{"formula": "Li2HgSiTe4", "sg": "I-42m, tetragonal", "xc": "HSE", "net spin moment [μB per atom]": 0.00}